Calculated properties

compound; case; functional; remark; result
amorphous HfO2 with 6.7 OH per 100 Å² of surface; "diethylzinc adsorbed on a full inhibitor layer of butanethiol (bound by BuSH + OH* → C4H9S* + H2O; 3.3 per nm²), 1.19 nm² cell"; HSE06-D3(BJ)//r²SCAN+rVV10; "not checked against measurements; one patch of a glass that a learned potential made"; energy change on adsorption of the intact molecule (negative if bound) -0.68 eV
pristine cubic TaN(100), distorted; "reaction [C4H9O3P]H* + MoCl5 → [C4H9O3P]MoCl4* + HCl at a full inhibitor layer of butylphosphonic acid (bound by BuPO3H2 → PC4H10O3* + ½ H2; 5.2 per nm²), 1.54 nm² cell"; rev-vdW-DF2//r²SCAN+rVV10; "not checked against measurements; its electronic state is in doubt; the adsorbed precursor is ionized, so this holds only at about one per cell; the ideal slab's distortion is peculiar to this cell"; surface reaction barrier starting from the adsorbed state 2.98 eV
clean W(110); "reaction C6H18NSi2* → CH2* + C5H16NSi2* at a full inhibitor layer of hexamethyldisilazane (bound by SiMe3(NHSiMe3) → Si2C6H18N* + ½ H2; 2.0 per nm²), 1.48 nm² cell"; rev-vdW-DF2//r²SCAN+rVV10; "r2SCAN+rVV10 missed its lab check on layers' densities and losses; some of the layer's molecules broke further as it was packed"; activation energy 0.16 eV
clean Mo(110); "reaction MoCl5 → MoCl4* + Cl* at a full inhibitor layer of CF3C2H4SH (bound by CF3C2H4SH → C3H4SF3* + ½ H2; 5.9 per nm²), 1.54 nm² cell"; r²SCAN+rVV10; "not checked against measurements; the top may be a constrained point on the way into the layer"; TS energy relative to separated reactants 4.31 eV
amorphous Al2O3 with 7.2 OH per 100 Å² of surface; "reaction [C6H5N]H* + ZnEt2 → [C6H5N]ZnEt* + C2H6 (ZnEt2 = diethylzinc) at a full inhibitor layer of aniline (bound by aniline + OH* → C6H6N* + H2O; 4.5 per nm²), less one molecule per cell,, 1.11 nm² cell, gas at 10 Pa"; transition-state theory on rev-vdW-DF2//r²SCAN+rVV10; "not checked against measurements; an unconfirmed saddle; crowded by its periodic images; one patch of a glass that a learned potential made; the slab has a lower form; with estimated vibrations"; common logarithm of the forward reaction rate coefficient (per second, from the adsorbed state) at 250 °C -2.9
bare TiC(100) slab; tetrakis(dimethylamido)hafnium adsorbed, 1.21 nm² cell; r²SCAN+rVV10; -; "adsorption-induced dipole moment per cell, positive if its positive end points away from the surface 0.56 e Å; ΔΦ_ads -0.81 eV; shift in the adsorption energy due to zero-point vibrations 0.15 eV; molar entropy of adsorption (harmonic) at 250 °C and 1 bar -304 J/(mol K)"
Cu2O(100) with 5.6 bridging OH per nm² (a model of copper's native oxide), carrying the product of O-H* + CoCp2 → O-Co(C5H5)* + CpH; reaction Co(C5H5)* + H2 → CoH(C5H5)* + H* (with that H on an atom that held the fragment), 1.43 nm² cell, gas at 10 Pa; transition-state theory on r²SCAN+rVV10; "not checked against measurements; a spin crossing wasn't calculated; the precursor's own reaction is doubtful"; log10(k_rev/s⁻¹) at 250 °C 0.4
clean Ru(0001); "RuO4 adsorbed on a full inhibitor layer of 1-octanethiol (bound by OctSH → C8H17S* + ½ H2; 5.7 per nm²), 1.57 nm² cell"; optB88-vdW//r²SCAN+rVV10; "not checked against measurements; it binds more strongly between the inhibitors; the adsorbed precursor is ionized, so this holds only at about one per cell"; energy change on adsorption of the intact molecule (negative if bound) -0.78 eV